Task: estimate the r²SCAN+rVV10 result for a substitutional Mg–Hf pair on Al sites at the 180° (11-20) domain wall of wurtzite AlN (armchair wall between inversion domains, defect charge 0, coordinates (0.333, 0.667, 0) and (-0.333, 0.333, -0.5) referred to the nonpolar parent cell, one complex in 107 Å² of wall).
Answer: shortest bond of Mg (at its best place at the wall) 2.01 Å, Bader charge of Mg (at its best place at the wall) 1.70 e, shortest bond of Hf (at its best place at the wall) 2.01 Å, Bader charge of Hf (at its best place at the wall) 2.34 e, shortest bond of Mg (in its preferred domain) 2.01 Å and Bader charge of Mg (in its preferred domain) 1.69 e